Calculated properties

| Formula | System | Functional | Remark | Effective electron correlation energy, U_eff, of the defect in charge state +1 [eV] |
|---|---|---|---|---|
| substitutional C on the Si site near the SiO2/4H-SiC(1-100) interface | 1.3 Å into the 4H-SiC from interface 2, at a site bonded to 3 C + 1 O | HISS | one site in one model; includes a wider rearrangement of the stack; its rebonding leaves an atom further out short of a bond; the same calculation in HSE06 missed its lab check | 0.93 |